Calculated properties

compound  symmetry  theory  remark  surface formation energy [J/m2]
(21̄0) SiC₂H₄F₄ surface  P1̄  r2SCAN+rVV10  perhaps lowered by a distortion  0.07
(100) NaCrF₆ surface  P4₂/mcm  r2SCAN+U+rVV10  -  0.31